DFT results

scalar-relativistic Hartree-Fock predicts that an isolated Ca⁰–Ca⁰ atom pair (lowest state found, E(AB) − E(A) − E(B)) (remark: not checked against measurements) has an interaction energy ΔE_int at 1.1 Å of 71.75 eV, an interaction energy ΔE_int at 1.2 Å of 51.94 eV, an interaction energy ΔE_int at 1.3 Å of 38.34 eV, an interaction energy ΔE_int at 1.4 Å of 28.62 eV, an interaction energy ΔE_int at 1.5 Å of 21.49 eV and an interaction energy ΔE_int at 1.6 Å of 16.35 eV. scalar-relativistic r2SCAN predicts that the hydrogen–iron neutral-atom pair in isolation (lowest state found, E(AB) − E(A) − E(B)) (remark: not checked against measurements) has an interaction energy ΔE_int at 1.2 Å of -1.096 eV and an interaction energy ΔE_int at 1.3 Å of -1.834 eV. HSE06-D3(BJ)//r2SCAN+rVV10 gives the etch step PF3(g) → F (on 1 Ge) + PF2 (on 1 Ge) (PF3 breaking its P-F bond) on clean Ge(100)-p(2×2) surface with buckled dimers (lateral cell size: 1.28 nm²) (remark: its k-points omit Γ, so the gap may be too wide) a theoretical initial thin-slab band gap including surface states of 0.75 eV, a slab HOMO energy vs. vacuum before the reaction step of -5.08 eV, a vacuum-referenced lowest unoccupied eigenvalue of the slab prior to the step of -4.33 eV, a theoretical E_g of the thin slab at the TS, surface states included of 0.83 eV and a theoretical HOMO–LUMO gap of the thin slab with the reaction products adsorbed, including surface states of 0.79 eV. r2SCAN-D4/SMD//B3LYP-D4 with 12 explicit outer waters predicts that the aqueous half-reaction [Ru(NH3)5(H2O)]³⁺ + e⁻ ⇌ [Ru(NH3)5(H2O)]²⁺ (remark: the method's mean absolute error on like measurements is 0.30 V) has a standard-state reduction potential referenced to SHE of -0.10 V. ωB97M(2) with measured sublimation enthalpies gives the reaction Rh(CH2CHCHCH2)Cp(g) + 47/4 O2(g) → Rh(s) + 9 CO2(g) + 11/2 H2O(g) (remark: the same calculation in ωB97M-V missed its lab check) an enthalpy change of the reaction at 298 K of -51.94 eV. PBEsol (partly with r2SCAN force constants) + T-matrix and Boltzmann transport predicts that Zn-site Mg (Mg_{Zn}) in zinc-blende ZnSe (F4̄3m) (N_defect = 1E+20 cm-3, zero defect charge) (remark: the same calculation in r2SCAN missed its lab check) has a lattice thermal conductivity at room temperature with defect scattering from the mass difference only of 17.1 W m⁻¹ K⁻¹ and a LTC at room temperature with the defect modelled solely by changes in interatomic force constants of 17.0 W m⁻¹ K⁻¹. r2SCAN+rVV10 predicts that wurtzite AlN doped with 16.7% Sc on the cation sites (stress-free, Al₄₀Sc₈N₄₈ SQS supercell, one configuration, monodomain) has a second-order elastic constant C11 of 353 GPa, a second-order elastic constant C12 of 147 GPa, a second-order elastic constant C13 of 125 GPa, a second-order elastic constant C33 of 285 GPa and a second-order elastic constant C44 of 111 GPa. r²SCAN gives N_O in a-InGaZnO₄ (at an O site originally bonded to Ga at 1.93 Å, Zn at 1.95 Å, Ga at 1.97 Å, Fermi level at the conduction band minimum, against ½N2 and ½O2) (remark: a learned potential made the glass; not checked against measurements, and a related check on crystals missed; a single hole may be bound too weakly; one site in one model) an E^f (q = 0) of 4.34 eV. rev-vdW-DF2 gives TiCpCl2 adsorbed on Si-terminated C49-TiSi2(021) (axes a < c < b) (remark: the surface itself rearranges) a Bader charge on the adsorbate (net) of -0.35 e, a ΔΦ upon adsorption (1 adsorbate per 1.36 nm²) of -0.70 eV and a largest harmonic frequency of the adsorbed species of 3156 1/cm. rev-vdW-DF2 on r2SCAN+rVV10 geometries predicts that one Au atom on free-standing graphene with a divacancy whose 4 rim atoms are alternately substituted by N and O (remark: not checked against measurements) has a penetration barrier through the sheet from the landing site of 1.00 eV. DD-RSH-CAM predicts that Si-site Cr (Cr_{Si}) in beta-silicon nitride (P6₃/m) (remark: less sure for a partly filled d or f shell; this method missed its lab check) has a transition level ε(+/0) measured from the VBM of 0.57 eV, a transition level ε(+/0) measured down from the CBM of 6.32 eV, a transition level ε(0/-) measured from the VBM of 2.58 eV, a transition level ε(0/-) measured down from the CBM of 4.30 eV, a transition level ε(-/2-) measured from the VBM of 4.64 eV and a transition level ε(-/2-) measured down from the CBM of 2.24 eV. r2SCAN+rVV10//rev-vdW-DF2 gives Ru(tmm)(CO)3 adsorbed on Ru(0001) precovered with 7.5 NH per nm² (1.59 nm² cell, tmm: trimethylenemethane) (remark: the same calculation in rev-vdW-DF2 missed its lab check on clean surfaces; an adsorbed state may be short-lived) a ΔE_ads relative to the clean surface (positive = weaker adsorption) of 0.68 eV. RPBE ΔSCF on r2SCAN+rVV10 geometries predicts that an N atom (in C6H18N3Sn; bonded to 2 C and Sn, and to Al of the surface) of reacted Sn(NMe2)4 (split into C6H18N3Sn (on Al and Ru) and C2H6N (on Al and Ru)) on bare RuAl(110) (coverage 1.00 per nm²) (remark: not checked against measurements; other products may be lower) has a ΔBE(N 1s) relative to N bound to 2 C and Sn in TDMASn vapor after adding the pre-adsorption work function φ of -0.73 eV. r²SCAN gives Hf₀.₅Zr₀.₅O₂ in space group Pca2₁ (No. 29) ((011) layer strained biaxially by +1%, random alloy modelled by a single Hf₁₆Zr₁₆O₆₄ SQS, no domain walls, long axis as 1 and polarization direction as 3, fluorite taken as the nonpolar reference) (remark: not checked against measurements) a d33,f (clamped film, out-of-plane) of -2.43 pm/V. r2SCAN+rVV10 gives Cu_5 cluster on the clean TiN(100) surface (most favorable stacked or standing-up configuration) a shortest Cu-Cu bond length in the cluster of 2.33 Å, a distance to the nearest surface N atom of 1.95 Å, a total Bader charge of the cluster of -0.27 e, a net Hirshfeld spin moment of the cluster of 0.0 μ_B and a cluster–substrate binding energy excluding the relaxation of the detached cluster (positive = bound) of 6.32 eV. HSE06 ΔSCF on r2SCAN geometries predicts that the C–vacancy complex (C_{Si}–V_{O}) in alpha-quartz silica (charge -2, atom: C with 2 O at 1.42 to 1.45 Å and 1 Si at 1.82 Å, part of the defect) (remark: such values missed their lab check) has a C 1s core-level binding energy shift relative to substitutional C on the Si site in charge state 0 of -9.03 eV.